Simulation summary

VSiC₂ [P3m1] (-0.5% uniaxial strain along [11-20]) was studied in MACE-MPA-0 (machine-learned potential), where its cell volume per atom equals 11.0 Å^3/atom.